Compound  Symmetry  Functional  Result  experimental value
Al7As3P2Sb2  #160  DFT-r2SCAN  density 3.564 g cm⁻³; ⟨d_NN⟩ 2.452 Å; unit-cell parameter a 4.070 Å; c lattice constant 70.06 Å; mean distance d_avg of the 4 nearest atoms from the Al site 2.498 Å  -
ordered Ga2Si1.5Ge0.5O7  #166  DFT-HSE06  density 5.574 g cm⁻³; ⟨d_NN⟩ 1.841 Å; unit-cell parameter a 6.309 Å; c lattice constant 17.11 Å; mean first-shell distance ⟨R⟩ for the Ga site 2.221 Å  -
ordered Sn0.375Ge0.625Se  #8  DFT-PBEsol  density 5.996 g cm⁻³; ⟨d_NN⟩ 2.728 Å; unit-cell parameter a 7.057 Å; cell length b 4.016 Å; c lattice constant 26.49 Å; conventional unit-cell parameter β 94.62 °  -
GaGdPd  #189  DFT-PBEsol  density 9.526 g cm⁻³; ⟨d_NN⟩ 2.757 Å; unit-cell parameter a 7.147 Å; c lattice constant 3.941 Å; mean distance d_avg of the 12 nearest atoms from the Ga site 3.007 Å  -
NiSiS2Se  C2/m  rev-vdW-DF2  density 3.705 g cm⁻³; ⟨d_NN⟩ 2.196 Å; unit-cell parameter a 14.15 Å; cell length b 3.357 Å; c lattice constant 9.039 Å; conventional unit-cell parameter β 106.3 °  -
GaGeV2  #194  DFT-r2SCAN  density 6.498 g cm⁻³; ⟨d_NN⟩ 2.470 Å; unit-cell parameter a 3.378 Å; c lattice constant 12.63 Å; mean distance d_avg of the 6 nearest atoms from the Ge site 2.428 Å  -
Na2Se  #224  DFT-PBEsol  density 1.716 g cm⁻³; ⟨d_NN⟩ 2.698 Å; unit-cell parameter a 6.231 Å; mean distance d_avg of the 2 nearest atoms from the Na site 2.698 Å  Na2Se (CaF2 type, Fm-3m): density = 2.58 g/cm³
FeRe  #51  DFT-PBEsol  density 16.49 g cm⁻³; ⟨d_NN⟩ 2.548 Å; unit-cell parameter a 4.160 Å; cell length b 2.628 Å; c lattice constant 4.459 Å; mean distance d_avg of the 12 nearest atoms from the Re site 2.589 Å  -